Formula	Symmetry	Method	Powder SHG coefficient [pm/V]	Maximum second-order NLO coefficient d for co-polarized fundamental and SH waves [pm/V]	Miller δ [pm/V]
triclinic Sc₄Zr₃O₁₂	P1, triclinic	r²SCAN	0.31	0.45	0.007
monoclinic GaAl₂N₃	Cm, monoclinic	r²SCAN	1.08	1.43	0.024
Ag2GeSiS4	Pmn21	r²SCAN	11.8	19.1	0.047
monoclinic BaZrGe₂O₇	C2, monoclinic	r²SCAN	1.21	1.74	0.074
monoclinic Nb₂O₂(Se₂O₅)(SeO₃)₂	Pc, monoclinic	r²SCAN	1.83	3.03	0.056
orthorhombic Zn(NH₃)CO₃	Pna2₁, orthorhombic	r²SCAN	0.55	0.86	0.180
LaGaSe2	Pm	r²SCAN	35.8	50.5	0.029
tetragonal Ba₅OS₄	I4, tetragonal	r²SCAN	2.50	6.13	0.065
ferroelectric CsH₂PO₄	-	r²SCAN	0.19	0.32	0.083
monoclinic LaBi₅O₉	Cm, monoclinic	r²SCAN	13.7	17.1	0.135
orthorhombic ZrNbO₄F	P222₁, orthorhombic	r²SCAN	1.08	1.48	0.031
Cu2CdSiS4	Pmn21	r²SCAN	2.96	6.72	0.016